Simulation summary

TiCoNiZn (space group I-4m2) by GGA-PBEsol => elastic Debye temperature 456.0 K
K4Cd2PbSn (space group #38) by PET-OMAD-S (machine-learned potential) => elastic Debye temperature 137.6 K
Sc2Co2Si (space group #15) by GGA-PBEsol => elastic Debye temperature 397.5 K
Y2Pd3Pt3Si (space group P1) by PET-MAD-S 1.6 (machine-learned potential) => elastic Debye temperature 252.8 K
Sr2Pt2Sb3As (space group #38) by PET-OMat-S (machine-learned potential) => elastic Debye temperature 176.5 K
Mg2Cd4S5Te (space group #8) by PET-OMAD-S (machine-learned potential) => elastic Debye temperature 221.1 K
vanadium monoboride (VB) (space group #62) by GGA-PBEsol => elastic Debye temperature 1039 K
KCd2F5 (space group Immm) by GGA-PBEsol => elastic Debye temperature 280.8 K